First-principles data

According to rSCAN, MgCd2HgTe4 (#6) (uniaxially strained by -2.25% along [010], zero transverse strain) has a calculated band gap of 1.09 eV.

At the PBEsol level, ScAlN2 (R3m) shows a calculated band gap of 2.91 eV.